DFT results

gas-phase reaction AsBr → As + Br by PBE0-D3(BJ) -> r(As-Br), leaving ligand, reactant geometry 2.292 Å, Wiberg-Mayer bond order to the leaving group (total) 1.21, relaxed force constant of the cleaved bond, before cleavage 224 N/m, sum of Bader atomic charges over the leaving ligand in the reactant -0.37 e, ΔE_elec for dissociation into unrelaxed fragments 279 kJ mol⁻¹